When the (11-20) surface of CdHgSSe (P3m1) (8.5 Å film) is calculated with PBEsol, the electron affinity (EA) is 4.52 eV. We ran r2SCAN on tetragonal ThPt2(001) (I4/mmm, #139) (film thickness 21.5 Å) and found that its D(E) averaged from about 0.2 eV below to about 0.2 eV above E_F is 0.307 states/eV per atom. We ran PET-OMat-S (machine-learned potential) on La2NiGaSi2 (Imm2) and found that its lowest optical phonon frequency at Γ (imaginary shown as negative) is 77.21 cm-1. When a neutral Ge antisite on the Si site (site 2 of 3) in tetragonal Ge4Si3 (I-4m2, #119) (70-atom supercell) is calculated with r2SCAN, the average outward relaxation of the first-neighbor shell around the defect is 0.038 angstrom and the maximum host-atom displacement Δr_max is 0.039 angstrom. When YbHBr (P4/nmm) is calculated with PBEsol, the volume per atom is 18.6 Å3/atom. When monoclinic YBi2Cu3O6 (C2/m, #12) is calculated with SevenNet-0+D3(BJ) (machine-learned potential), the heat of formation is -1.39 eV/atom. When a Hf dopant on a Gd site in pyrochlore Gd2Sn2O7 (1 out of 8) is calculated with PBEsol (remark: doubtful), the net magnetic moment of the simulation cell (spin only) is 48.42 Bohr magnetons and the largest local spin magnetic moment μ_spin is 6.818 Bohr magnetons. We ran r2SCAN+rVV10 on tetragonal Hf3SnTe4 (I4mm, #107) (remark: doubtful: the cell and its end members may not have kept one structure) and found that its energy of mixing ΔE_mix (reference states: HfTe and SnTe, both in space group P4/nmm) is 121.8 meV atom⁻¹.